[r²SCAN] interstitial O near the a-HfO2/a-In2O3 interface, 1.1 Å into the amorphous In2O3 from interface 2, bonded to 2 In + 1 O at charge +2, bonded to 1 Hf + 3 In at charge -2 (remark: one site in one model; one charge is only metastable; the glass itself may hold the carrier; includes a wider rearrangement of the stack; the defect moves or rebonds away from this site; not converged with the cell's size; the same calculation in HSE06 missed its lab check): transition level above valence band of amorphous In2O3 (0/-1) = 1.37 eV